Simulation summary

Lu + Re system (two neutral atoms in free space), lowest-energy state found, classical scattering from the repulsive branch, Re incident on Lu at rest, as a function of laboratory energy by scalar-relativistic r2SCAN (remark: not checked against measurements) => stopping cross section due to elastic nuclear collisions at 206 eV 508 eV Å², stopping cross section due to elastic nuclear collisions at 619 eV 1050 eV Å², stopping cross section due to elastic nuclear collisions at 2064 eV 2150 eV Å², stopping cross section due to elastic nuclear collisions at 6193 eV 3850 eV Å²
an isolated pair of neutral Hf and Tl atoms, lowest electronic state found, classical scattering by the repulsive part of the potential, Tl striking Hf at rest, by laboratory energy by scalar-relativistic r2SCAN (remark: not checked against measurements) => stopping cross section due to elastic nuclear collisions at 215 eV 620 eV Å², stopping cross section due to elastic nuclear collisions at 644 eV 1210 eV Å², stopping cross section due to elastic nuclear collisions at 2145 eV 2390 eV Å², stopping cross section due to elastic nuclear collisions at 6435 eV 4200 eV Å²